First-principles data

* Na5FBr4 (I4/mmm): SevenNet-0 (machine-learned potential) lowest optical phonon at the zone centre (negative if imaginary) -99.32 cm⁻¹
* Al2PCl2Br (P2/m): PBE+D3(BJ) lowest optical phonon at the zone centre (negative if imaginary) 16.85 cm⁻¹
* HfRuN2 (P-3m1): PET-OMat-S (machine-learned potential) lowest optical phonon at the zone centre (negative if imaginary) -364.3 cm⁻¹
* WTe2, freestanding sheet: WC lowest optical phonon at the zone centre (negative if imaginary) 121.1 cm⁻¹
* Ga3SbAs2 (I-4m2): DFT (PBEsol) lowest optical phonon at the zone centre (negative if imaginary) 57.77 cm⁻¹
* InGaPSb (Pmm2), +2% biaxial strain in the (001) plane: DFT-LDA lowest optical phonon at the zone centre (negative if imaginary) 53.78 cm⁻¹
* Sn5STe4 (I4/mmm): PET-OMat-S (machine-learned potential) lowest optical phonon at the zone centre (negative if imaginary) -99.93 cm⁻¹
* GeSb2S2Te2 (R3m): DFT-LDA lowest optical phonon at the zone centre (negative if imaginary) 43.05 cm⁻¹
* Fe3Co2 (Fmmm): PET-OMat-S (machine-learned potential) lowest optical phonon at the zone centre (negative if imaginary) 40.14 cm⁻¹
* HfZrO4 (P-4m2), -1.5% biaxial strain in the (001) plane: rev-vdW-DF2 lowest optical phonon at the zone centre (negative if imaginary) 135.2 cm⁻¹
* TaTi2C2Si (P3m1): MACE-MPA-0 (machine-learned potential) lowest optical phonon at the zone centre (negative if imaginary) 63.70 cm⁻¹
* HfZr3O8 (C222): DFT-LDA lowest optical phonon at the zone centre (negative if imaginary) 112.2 cm⁻¹, mean electronic relative permittivity 4.397, long-wavelength refractive index (mean over directions) 2.097